LiSnPO5H (space group P-1, #2) by r2SCAN -> energy offset between the first and second valence bands 1.54 eV
C10H8Br2N2Zn (space group C2/c, #15) by r2SCAN+rVV10 -> energy offset between the first and second valence bands 0.00 eV
Rb2TeBr2Cl4 (space group I4/m, #87) by r2SCAN+rVV10 -> energy offset between the first and second valence bands 1.13 eV
LaTeBr (space group Pnma, #62) by r2SCAN+rVV10 -> energy offset between the first and second valence bands 0.17 eV
C7H14Br2O3 (space group Pmn2_1, #31) by r2SCAN+rVV10 -> energy offset between the first and second valence bands 0.00 eV
VSbO5 (space group C2/c, #15) by r2SCAN -> energy offset between the first and second valence bands 0.31 eV
rubidium gallium bromide RbGaBr3 (space group P2_1/c, #14) by r2SCAN+rVV10 -> energy offset between the first and second valence bands 0.00 eV
MgC2O4 (space group P2_1/c, #14) by r2SCAN -> energy offset between the first and second valence bands 0.73 eV